First-principles data

When tetragonal Ni2Pt3Zn (100) (P4/mmm) (terminated by half a layer of Pt over Ni2Zn) is calculated with r2SCAN, the moment within spheres of topmost atoms (Pt) is 0.23 μB and the moment within spheres of topmost atoms (Ni) is 1.09 μB.

When interstitial hydrogen in triclinic Cd2B2O5 (P-1) (Δμ at the growth limit of lowest defect ΔHf) is calculated with r²SCAN with HSE06 band edges, the formation energy with Fermi level in mid gap is 0.36 eV.

We ran r2SCAN on a boron–nitrogen divacancy (V(B)–V(N)) in hexagonal BN (remark: the host may rearrange around v_B–v_N(-2)) and found that its transition level above valence band (-1/-2) is 3.71 eV.

We ran r²SCAN+U on the (10-12) surface of hexagonal SrNiO3 (P63/mmc) (ending in 2 O over SrO) and found that its tensile surface stress averaged over directions is 0.7 N/m.

When tetragonal LaMnIrGe2 (001) (I-4m2) (terminated by half a layer of La over Ge) is calculated with r2SCAN, the surface energy is 1.36 J/m2.

We ran r2SCAN on a configurationally random alloy of (In0.375Lu0.625)2O3 (Ia-3) and found that its energy of formation is -3.08 eV/atom.

We ran r2SCAN on the (201) surface of Ti3TaC4 (Cmmm) (ending in Ti3TaC4 over Ti3TaC4) and found that its tensile surface stress averaged over directions is 3.6 N/m.

When the (101) surface of K2AlF5 (P4/mmm) (ending in half a plane of KF over 2 F) is calculated with r2SCAN, the surface energy is 0.41 J/m2.

When Li on Zn's site in ZnSb2O6 (P42/mnm) (in the growth that favours it most) is calculated with r²SCAN with HSE06 band edges (remark: further charges may be stable), the formation energy with Fermi level in mid gap is 1.37 eV.

We ran r²SCAN with HSE06 band edges on a phosphorus atom occupying an oxygen lattice site in baddeleyite-type HfO2 (Wyckoff 4e, x = 0.43, y = 0.17, z = 0.66) (remark: further charges may be stable) and found that its emission width at 300 K (hole capture at charge -1) is 0.62 eV.

When monoclinic Co(VO)2(PO4)2 (001) (P21/c) (terminated by O (out of O2P) over O, V, O, OP (out of O2P) and O) is calculated with r²SCAN+U, the calculated gap at face is 0.89 eV.

We ran r2SCAN on hexagonal SrAg5 (10-11) (P6/mmm) (terminated by half a layer of Ag over SrAg2) and found that its work function is 3.35 eV.